Calculated properties

| formula | space group | system | expt. | method | remark | result |
|---|---|---|---|---|---|---|
| cubic WLi$_2$O$_4$ | Fd$\bar{3}$m | - | - | GGA-PBEsol | - | unit-cell parameter a 8.437 Å; density 5.789 g/cc; mean nearest-neighbour distance 1.890 Å; shortest O–neighbor distance in the first coordination shell 1.795 Å; maximum distance from O to its first-shell neighbors 1.795 Å |
| trigonal ordered W$_{0.25}$Mo$_{0.75}$SeTe | P3m1 | - | - | LDA | doubtful: it includes the strain energy of another functional's geometry | enthalpy of formation -0.40 eV/atom |
| delta-WN | P$\bar{6}$m2 | - | - | GGA-PBE | - | density of states within about 0.2 eV of the Fermi energy 0.528 states/eV per atom; average Fermi velocity 6.923 10⁵ m/s |
| CoRu | R-3m | - | - | WC | not the ground state; doubtful | magnetic moment per atom 0.28 μB per atom |
| cubic ZnSc$_2$O$_4$ | Fd$\bar{3}$m | - | - | rigid-ion Morse (force field) | - | V/N 11.8 Å^3/atom |
| rhombohedral NbTiCSi | R3m | at 2.5 GPa | - | GGA-PBE | - | density of states within about 0.2 eV of the Fermi energy 0.606 states/eV per atom; average Fermi velocity 4.112 10⁵ m/s |
| rock-salt SrO | - | at 2 GPa | SrO (B1, Fm-3m) at ambient pressure: melting point = 2665 °C | r²SCAN | - | T$_m$ 3028 K |
| alpha-Al$_2$O$_3$ | R$\bar{3}$c | at 12 GPa | Al2O3 (R-3c) at ambient pressure: electronic permittivity = 3.1 (single crystal, 300 K) | GGA-PBEsol | - | min. optical phonon freq. at Γ (imag. as negative) 323.1 1/cm; orientationally averaged electronic relative permittivity ε$_r$,∞ 3.215 |